isolated system of one neutral iron atom and one neutral hafnium atom, lowest electronic state found, relative to the separated-atom limit; scalar-relativistic Hartree-Fock (remark: not checked against measurements; lacks spin-orbit coupling, which matters here); interaction energy (1 Å apart): 125.9 eV; interaction energy (1.1 Å apart): 76.57 eV; interaction energy (1.2 Å apart): 47.56 eV; interaction energy (1.3 Å apart): 30.46 eV; interaction energy (1.4 Å apart): 20.39 eV; interaction energy (1.5 Å apart): 14.21 eV
isolated neutral Ba–Ba diatomic system, lowest electronic state found, relative to the separated-atom limit; scalar-relativistic ωB97M-V (remark: not checked against measurements); interaction energy (2.4 Å apart): 3.851 eV; interaction energy (2.6 Å apart): 2.149 eV; interaction energy (2.8 Å apart): 1.358 eV; interaction energy (3 Å apart): 1.005 eV; interaction energy (3.25 Å apart): 0.843 eV
an isolated pair of neutral He and Ru atoms, lowest electronic state found, relative to the separate atoms; scalar-relativistic Hartree-Fock (remark: not checked against measurements); interaction energy (1.3 Å apart): 5.209 eV; interaction energy (1.4 Å apart): 3.607 eV; interaction energy (1.5 Å apart): 2.519 eV; interaction energy (1.6 Å apart): 1.833 eV; interaction energy (1.8 Å apart): 1.036 eV; interaction energy (2 Å apart): 0.631 eV
an isolated pair of neutral Mo and Sn atoms, lowest electronic state found, relative to the separate atoms; scalar-relativistic r2SCAN (remark: not checked against measurements); interaction energy (0.35 Å apart): 8309.0 eV; interaction energy (0.4 Å apart): 5697.1 eV; interaction energy (0.45 Å apart): 4074.4 eV; interaction energy (0.5 Å apart): 3020.3 eV; interaction energy (0.6 Å apart): 1737.5 eV; interaction energy (0.7 Å apart): 1011.8 eV
isolated system of one neutral barium atom and one neutral hafnium atom, lowest electronic state found, relative to the separated-atom limit; scalar-relativistic LDA (remark: not checked against measurements; lacks spin-orbit coupling, which matters here); interaction energy (1.8 Å apart): 10.47 eV; interaction energy (2 Å apart): 3.464 eV; interaction energy (2.2 Å apart): 0.298 eV; interaction energy (2.4 Å apart): -0.931 eV; interaction energy (2.6 Å apart): -1.342 eV
an isolated pair of neutral Rh and Pb atoms, lowest electronic state found, relative to the separate atoms; scalar-relativistic PBE0 (remark: not checked against measurements); interaction energy (0.9 Å apart): 484.3 eV; interaction energy (1 Å apart): 307.2 eV
isolated system of one neutral titanium atom and one neutral cadmium atom, lowest electronic state found, relative to the separated-atom limit; scalar-relativistic CCSD(T) (remark: not checked against measurements); interaction energy (1.3 Å apart): 42.72 eV; interaction energy (1.4 Å apart): 29.63 eV; interaction energy (1.5 Å apart): 20.63 eV; interaction energy (1.6 Å apart): 14.37 eV; interaction energy (1.8 Å apart): 7.120 eV; interaction energy (2 Å apart): 3.566 eV
isolated system of one neutral sulfur atom and one neutral thallium atom, lowest electronic state found, relative to the separated-atom limit; scalar-relativistic CCSD(T) (remark: not checked against measurements; lacks spin-orbit coupling, which matters here); interaction energy (1.6 Å apart): 9.093 eV; interaction energy (1.8 Å apart): 1.634 eV; interaction energy (2 Å apart): -1.460 eV; interaction energy (2.2 Å apart): -2.530 eV
an isolated pair of neutral Zr and Cs atoms, lowest electronic state found, relative to the separate atoms; scalar-relativistic PBE0 (remark: not checked against measurements); interaction energy (0.35 Å apart): 8443.6 eV; interaction energy (0.4 Å apart): 5797.4 eV; interaction energy (0.45 Å apart): 4166.3 eV; interaction energy (0.5 Å apart): 3099.9 eV; interaction energy (0.6 Å apart): 1789.6 eV; interaction energy (0.7 Å apart): 1046.9 eV
isolated system of one neutral fluorine atom and one neutral lanthanum atom, lowest electronic state found, relative to the separated-atom limit; scalar-relativistic r2SCAN (remark: not checked against measurements); interaction energy (0.2 Å apart): 9012.3 eV; interaction energy (0.25 Å apart): 5535.0 eV; interaction energy (0.3 Å apart): 3660.4 eV; interaction energy (0.4 Å apart): 1798.4 eV; interaction energy (0.45 Å apart): 1292.7 eV; interaction energy (0.5 Å apart): 948.7 eV
isolated system of one neutral silver atom and one neutral thallium atom, lowest electronic state found, relative to the separated-atom limit; scalar-relativistic LDA (remark: not checked against measurements; lacks spin-orbit coupling, which matters here); interaction energy (1.2 Å apart): 133.3 eV; interaction energy (1.3 Å apart): 87.16 eV; interaction energy (1.4 Å apart): 56.59 eV; interaction energy (1.5 Å apart): 36.19 eV; interaction energy (1.6 Å apart): 22.53 eV; interaction energy (1.8 Å apart): 7.636 eV
isolated system of one neutral chlorine atom and one neutral iron atom, lowest electronic state found, relative to the separated-atom limit; scalar-relativistic MP2 (remark: not checked against measurements; less sure, as one determinant describes the pair poorly); interaction energy (1.6 Å apart): 0.935 eV; interaction energy (1.8 Å apart): -2.035 eV
isolated system of one neutral lithium atom and one neutral beryllium atom, lowest electronic state found, relative to the separated-atom limit; scalar-relativistic LDA (remark: not checked against measurements); interaction energy (0.6 Å apart): 32.88 eV; interaction energy (0.7 Å apart): 21.08 eV; interaction energy (0.8 Å apart): 14.54 eV; interaction energy (0.9 Å apart): 10.72 eV; interaction energy (1 Å apart): 8.316 eV; interaction energy (1.1 Å apart): 6.665 eV
an isolated pair of neutral W atoms, lowest electronic state found, relative to the separate atoms; scalar-relativistic r2SCAN (remark: not checked against measurements); interaction energy (1 Å apart): 263.2 eV
an isolated pair of neutral Sc and Zr atoms, lowest electronic state found, relative to the separate atoms; scalar-relativistic Hartree-Fock (remark: not checked against measurements); interaction energy (1.2 Å apart): 57.20 eV; interaction energy (1.3 Å apart): 38.30 eV; interaction energy (1.4 Å apart): 25.76 eV; interaction energy (1.5 Å apart): 17.40 eV; interaction energy (1.6 Å apart): 11.90 eV; interaction energy (1.8 Å apart): 5.707 eV
isolated system of one neutral fluorine atom and one neutral zinc atom, lowest electronic state found, relative to the separated-atom limit; scalar-relativistic MP2 (remark: not checked against measurements); interaction energy (0.45 Å apart): 719.7 eV; interaction energy (0.5 Å apart): 518.8 eV; interaction energy (0.6 Å apart): 287.7 eV; interaction energy (0.7 Å apart): 170.3 eV; interaction energy (0.8 Å apart): 104.1 eV; interaction energy (0.9 Å apart): 61.74 eV
an isolated pair of neutral He and Co atoms, lowest electronic state found, relative to the separate atoms; scalar-relativistic CCSD(T) (remark: not checked against measurements); interaction energy (0.6 Å apart): 67.85 eV; interaction energy (0.7 Å apart): 40.28 eV; interaction energy (0.8 Å apart): 24.15 eV; interaction energy (0.9 Å apart): 14.56 eV; interaction energy (1 Å apart): 8.870 eV; interaction energy (1.1 Å apart): 5.518 eV
isolated system of one neutral hydrogen atom and one neutral xenon atom, lowest electronic state found, relative to the separated-atom limit; scalar-relativistic CCSD(T) (remark: not checked against measurements); interaction energy (0.25 Å apart): 720.6 eV; interaction energy (0.3 Å apart): 486.3 eV; interaction energy (0.35 Å apart): 339.0 eV; interaction energy (0.4 Å apart): 244.4 eV; interaction energy (0.45 Å apart): 181.9 eV; interaction energy (0.5 Å apart): 139.1 eV
isolated system of one neutral titanium atom and one neutral iodine atom, lowest electronic state found, relative to the separated-atom limit; scalar-relativistic Hartree-Fock (remark: not checked against measurements); interaction energy (1.2 Å apart): 85.55 eV; interaction energy (1.3 Å apart): 59.43 eV; interaction energy (1.4 Å apart): 41.91 eV; interaction energy (1.5 Å apart): 29.13 eV; interaction energy (1.6 Å apart): 20.08 eV; interaction energy (1.8 Å apart): 8.748 eV
an isolated pair of neutral V and Au atoms, lowest electronic state found, relative to the separate atoms; scalar-relativistic MP2 (remark: not checked against measurements); interaction energy (0.8 Å apart): 418.6 eV; interaction energy (0.9 Å apart): 250.5 eV; interaction energy (1 Å apart): 153.5 eV; interaction energy (1.1 Å apart): 95.12 eV; interaction energy (1.2 Å apart): 59.18 eV; interaction energy (1.3 Å apart): 36.77 eV
isolated system of one neutral gallium atom and one neutral krypton atom, lowest electronic state found, relative to the separated-atom limit; scalar-relativistic MP2 (remark: not checked against measurements); interaction energy (1.4 Å apart): 27.18 eV; interaction energy (1.5 Å apart): 18.80 eV; interaction energy (1.6 Å apart): 13.11 eV; interaction energy (1.8 Å apart): 6.543 eV; interaction energy (2 Å apart): 3.368 eV; interaction energy (2.2 Å apart): 1.756 eV
isolated system of one neutral beryllium atom and one neutral silicon atom, lowest electronic state found, relative to the separated-atom limit; scalar-relativistic ωB97M-V (remark: not checked against measurements); interaction energy (1.2 Å apart): 11.21 eV; interaction energy (1.3 Å apart): 7.652 eV; interaction energy (1.4 Å apart): 4.922 eV; interaction energy (1.5 Å apart): 2.662 eV; interaction energy (1.6 Å apart): 1.059 eV; interaction energy (1.8 Å apart): -0.672 eV
isolated system of one neutral nickel atom and one neutral zirconium atom, lowest electronic state found, relative to the separated-atom limit; scalar-relativistic r2SCAN (remark: not checked against measurements; r2SCAN's free Zr atom has a configuration that isn't the lowest in CCSD(T)); interaction energy (0.9 Å apart): 172.9 eV; interaction energy (1 Å apart): 102.8 eV; interaction energy (1.1 Å apart): 61.44 eV; interaction energy (1.2 Å apart): 36.19 eV; interaction energy (1.3 Å apart): 20.60 eV; interaction energy (1.4 Å apart): 11.05 eV
isolated system of one neutral zinc atom and one neutral selenium atom, lowest electronic state found, relative to the separated-atom limit; scalar-relativistic MP2 (remark: not checked against measurements); interaction energy (1.4 Å apart): 14.74 eV; interaction energy (1.5 Å apart): 8.528 eV; interaction energy (1.6 Å apart): 4.509 eV; interaction energy (1.8 Å apart): 0.371 eV; interaction energy (2 Å apart): -1.022 eV; interaction energy (2.2 Å apart): -1.194 eV